Simulation summary

Crystal & Space group & System & measured & Method & Enthalpy of formation [eV/atom] \\
\hline
tetragonal ZrCrF6 & I4/mmm & - & - & r2SCAN+U & -3.5 \\
monoclinic BeCu2SiSe4 & Pc & - & - & r²SCAN & -0.5 \\
monoclinic U3Tl4O11 & C2/m & no spin & - & r²SCAN & -2.5 \\
tetragonal PtRhLaGeSi & P4/nmm & - & - & r²SCAN & -1.1 \\
tetragonal Zn4Pt3Rh & I4/mmm & - & - & r²SCAN & -0.6 \\
tetragonal PbSrF6 & P42/mcm & - & - & r²SCAN & -2.9 \\
rhombohedral Zn3Pt2Li2Na & R3m & - & - & r²SCAN & -0.5 \\
Pd2O3 & R-3c & - & - & PBE & -0.3 \\
orthorhombic NiTaP & Pnma & - & - & r²SCAN & -0.8 \\
PaZrIr6 & P4/mmm & - & - & r²SCAN & -0.8 \\
rhombohedral MgPbP2S6 & R3 & - & - & r2SCAN+rVV10 & -0.7 \\
rhombohedral RuAgO3 & R-3c & - & - & PBE & -0.6 \\
orthorhombic MgMnO4H2 & Fdd2 & - & - & PBE & -1.7 \\
tetragonal PdNi & P4/nmm & - & - & PBEsol & 0.0 \\
LiSrBi & Pnma & - & - & PBE & -0.8 \\
hexagonal YSb & P63/mmc & - & YSb (NaCl type, Fm-3m): formation enthalpy -50 kcal/mol & r2SCAN+rVV10 & -1.1 \\
L12 GaFe3 & Pm-3m & - & - & PBE & -0.1 \\
tetragonal Ag2Se & P-4m2 & - & Ag2Se (P212121): formation enthalpy -38 kJ/mol, or -0.131 eV/atom (298 K) & PBE & 0.1 \\
tetragonal In2IrMg & P42/mnm & - & - & r²SCAN & -0.4 \\
tetragonal NiCuS2 & P42/mmc & - & - & r²SCAN & -0.4 \\
trigonal TlHgSi7As & P3m1 & - & - & r2SCAN+rVV10 & 0.1 \\
rhombohedral GeAs2Te4 & R-3m & - & - & r2SCAN+rVV10 & 0.1 \\
tetragonal Mn3GeN & I4/mcm & - & - & r²SCAN & -0.4 \\
hexagonal Nb2ZrRhS6 & P6322 & - & - & r²SCAN & -1.3 \\
cubic Cu6CaO8 & Fm-3m & - & - & r²SCAN & -1.0 \\
triclinic Li2B3H11 & P1 & - & - & PBE & -0.2 \\
tetragonal CrHgCs2Cl6 & I4/mmm & - & - & r2SCAN+U+rVV10 & -1.6 \\
cubic Sn3Cd5Rh8 & Pm-3m & - & - & r²SCAN & -0.4 \\
Y2Rh3Si5 & Ibam & - & - & r²SCAN & -1.0 \\
tetragonal Zn3OsHo4 & P4/mmm & - & - & r²SCAN & -0.4 \\
rhombohedral AuCa2As & R-3m & - & - & r2SCAN+rVV10 & -1.0 \\
tetragonal InAgZr2 & I4/mmm & - & - & optB86b-vdW & -0.2 \\